DFT results

Compound; Space group; Case; Method; Remark; Isotropic ¹⁷O hyperfine coupling a [MHz]; Axial ¹⁷O hyperfine coupling b (A∥ = a + 2b) [MHz]
monoclinic HfO2; P21/c, monoclinic; Ba at the Hf position next to S at the O position (BaHf–SO), charge -1, spin 1/2, on the O site with 3 Hf at a mean 2.08 Å, about C1 symmetry, nucleus: O with 4 Hf at 2.14 to 2.29 Å, 2.89 Å from the atom with the most spin; r²SCAN on HSE06 geometries; "this charge is never the stable one; in a test radical the isotropic part was over 25% off the all-electron value"; -6.39; -2.26
ordered Hf0.5Zr0.5O2; Pc, monoclinic; Al at the Hf position next to a H interstitial defect (Al_Hf–H_i), polar orthorhombic phase, Hf and Zr in alternate (001) planes, charge +1, spin 1/2, about C1 symmetry, nucleus: O with 1 Hf at 2.13 Å, 1 Al at 2.14 Å and 1 Zr at 2.28 Å, with the most spin; r²SCAN on HSE06 geometries; "a lower, rearranged state exists; in a test radical the isotropic part was over 25% off the all-electron value"; -90.0; -111